DFT results

formula	space group	functional	result
Na2GeS3	#2	r²SCAN+rVV10	magnetic moment 0.00 μB per atom
MoFe2Sr3O9	#14	r²SCAN+U	maximum on-site magnetic moment 3.85 μ_B; saturation magnetic polarisation Js 0.00 T; magnetic energy difference ΔE = E_other − EFM (lowest-energy other order) -234 meV per magnetic atom
Cd3Nb2O8	Cmce	hybrid DFT (HSE06)	computed Eg (direct) 4.74 eV; ρ_calc 5.70 g/cc; ΔE vs. competing phases 40 meV/atom
Pt2Er3Si3	#63	DFT (r2SCAN)	1/α at 30.4 nm (TDDFT) 11.6 nm; 1/α at 58.4 nm (TDDFT) 22.7 nm; TDDFT reflectance at 30.4 nm 2.23 %; TDDFT reflectance at 58.4 nm 3.94 %